DFT results

formula & functional & remark & binding energy (positive if they attract) (between neutral defects) [eV] \\
\hline
P on N's site beside a vacancy of N in free-standing monolayer h-BN & HSE & depends on the cell's size; not checked against measurements & 1.24 \\
Y on Mo's site beside an adatom of H in free-standing monolayer 2H-MoS2 & HSE & the same atoms are lower as another defect; not checked against measurements & 1.56 \\
Zr on Mo's site beside an adatom of H in free-standing monolayer 2H-MoTe2 & HSE & the same atoms are lower as another defect; not checked against measurements & 1.19 \\
Sn_W with adjacent adsorbed H in monolayer 2H-WSe$_{2}$ without substrate & rev-vdW-DF2 & the same atoms are lower as another defect; not checked against measurements & 1.68 \\